Calculated properties

compound  system  method  remark  min E<sub>seg</sub> vs. substitutional solute in bulk Mo (E<sub>seg</sub> < 0: segregation favored) [eV]
Ar at the Σ13 (510) symmetric tilt grain boundary about [001] in bcc Mo  one segregated atom for every 0.76 nm² of boundary  r2SCAN  this method missed its lab check  -2.50